DFT results

According to HISS, tetragonal HfVCN [No. 119] has an electronic DOS in a window of about ±0.2 eV centered on the Fermi energy of 0.273 states/eV per atom.

At the r2SCAN+rVV10 level, hexagonal PtRuTi [No. 194] shows an electronic DOS in a window of about ±0.2 eV centered on the Fermi energy of 0.583 states/eV per atom.

At the optPBE-vdW level, orthorhombic Si2CGe [No. 25] shows an electronic DOS in a window of about ±0.2 eV centered on the Fermi energy of 0.090 states/eV per atom.

At the HSE06 level, orthorhombic ZnAuPt2 [No. 25] (lattice fixed to that of Pt2CuZn) shows an electronic DOS in a window of about ±0.2 eV centered on the Fermi energy of 0.291 states/eV per atom and an average Fermi velocity of 8.983 10⁵ m/s.

At the PBEsol level, tetragonal Y4NS3 [No. 139] shows an electronic DOS in a window of about ±0.2 eV centered on the Fermi energy of 0.352 states/eV per atom, a GH of 67.06 GPa, a Hill Young's modulus EH of 166.9 GPa, a C11 of 267.3 GPa, a C12 of 28.74 GPa and a C13 of 33.03 GPa.

At the r2SCAN+rVV10 level, monoclinic SnCo [No. 11] shows an electronic DOS in a window of about ±0.2 eV centered on the Fermi energy of 0.921 states/eV per atom and an average Fermi velocity of 2.630 10⁵ m/s.

According to HSE06, tetragonal GaIrMg [No. 107] (+2% isotropic strain within the (001) plane) has an electronic DOS in a window of about ±0.2 eV centered on the Fermi energy of 0.291 states/eV per atom, an average Fermi velocity of 3.405 10⁵ m/s, an energy relative to the unstrained structure of 9.040 meV per atom and a mean in-plane normal stress in the tension-positive convention of 4.540 GPa.

According to AM05+SOC, trigonal Sb3AlN3P [No. 156] has an electronic DOS in a window of about ±0.2 eV centered on the Fermi energy of 0.130 states/eV per atom.

At the vdW-DF3-opt1 level, tetragonal V5S4 [No. 87] shows an electronic DOS in a window of about ±0.2 eV centered on the Fermi energy of 0.618 states/eV per atom.

At the WC level, orthorhombic TiB [No. 63] shows an electronic DOS in a window of about ±0.2 eV centered on the Fermi energy of 0.543 states/eV per atom and an average Fermi velocity of 3.681 10⁵ m/s.

At the r2SCAN level, orthorhombic NbTaGe [No. 69] (+1% [001] uniaxial strain) shows an electronic DOS in a window of about ±0.2 eV centered on the Fermi energy of 0.625 states/eV per atom, an energy relative to the unstrained structure of 1.377 meV per atom and a tension-positive uniaxial stress of 2.558 GPa.

At the PBEsol level, tetragonal TiScS [No. 129] shows an electronic DOS in a window of about ±0.2 eV centered on the Fermi energy of 0.960 states/eV per atom, a spin polarization ratio near the Fermi energy of -18.25 %, a GH of 55.97 GPa, a Hill Young's modulus EH of 142.6 GPa, a C11 of 159.5 GPa and a C12 of 116.6 GPa.

According to r2SCAN+rVV10, tetragonal InAu2Ni [No. 123] has an electronic DOS in a window of about ±0.2 eV centered on the Fermi energy of 0.527 states/eV per atom and an average Fermi velocity of 6.311 10⁵ m/s.

At the r2SCAN+rVV10 level, MoZr2Se3Te3 [Cm] (remark: not the ground state) shows an electronic DOS in a window of about ±0.2 eV centered on the Fermi energy of 0.331 states/eV per atom, a spin polarization ratio near the Fermi energy of 60.33 % and a largest local spin magnetic moment μ_spin of 1.915 μ_B.

At the r2SCAN level, Hg5S2SeTe2 [C2/m] (on the lattice of Sn5S2SeTe2) shows an electronic DOS in a window of about ±0.2 eV centered on the Fermi energy of 0.276 states/eV per atom.

According to rVV10, trigonal MnTiTe4 [No. 164] has an electronic DOS in a window of about ±0.2 eV centered on the Fermi energy of 0.627 states/eV per atom, a spin polarization ratio near the Fermi energy of -13.68 %, a GH of 16.95 GPa, a Hill Young's modulus EH of 43.33 GPa, a C11 of 71.05 GPa and a C12 of 16.11 GPa.

At the LDA level, tetragonal Zn2Zr3Hf [No. 99] (lattice fixed to that of HfZr3Cu2) shows an electronic DOS in a window of about ±0.2 eV centered on the Fermi energy of 1.036 states/eV per atom.

According to HLE17, hexagonal AlTi2N [No. 194] (-1% [1-100] uniaxial strain) has an electronic DOS in a window of about ±0.2 eV centered on the Fermi energy of 0.512 states/eV per atom.

At the r2SCAN level, tetragonal Au2MoZr3 [No. 123] shows an electronic DOS in a window of about ±0.2 eV centered on the Fermi energy of 0.845 states/eV per atom, a direction-averaged Drude plasma frequency of 4.129 eV, a Drude ħω_p (ab-plane component) of 4.379 eV, an ωp ∥ c of 3.577 eV, a (ρλ)_avg over directions of 12.10 10⁻¹⁶ Ω m² and an ab-plane ρ × λ of 10.87 10⁻¹⁶ Ω m².

At the HSE06 level, trigonal As3GaN4 [No. 156] shows an electronic DOS in a window of about ±0.2 eV centered on the Fermi energy of 0.090 states/eV per atom.

According to PBEsol, orthorhombic YGeBi [No. 63] has an electronic DOS in a window of about ±0.2 eV centered on the Fermi energy of 0.378 states/eV per atom, a GH of 41.16 GPa, a Hill Young's modulus EH of 103.1 GPa, a ν (Hill average) of 0.252, a polycrystalline P-wave velocity of 3.868 km s⁻¹ and a shear sound speed (polycrystalline) of 2.226 km s⁻¹.

At the MVS level, rhombohedral Al2N [No. 166] shows an electronic DOS in a window of about ±0.2 eV centered on the Fermi energy of 0.146 states/eV per atom.

According to WC, cubic Cu7Ti [No. 225] has an electronic DOS in a window of about ±0.2 eV centered on the Fermi energy of 0.721 states/eV per atom, a spin polarization ratio near the Fermi energy of 53.12 % and a largest local spin magnetic moment μ_spin of 0.474 μ_B.

According to BLYP, rhombohedral In5PSb4 [No. 160] has an electronic DOS in a window of about ±0.2 eV centered on the Fermi energy of 0.071 states/eV per atom.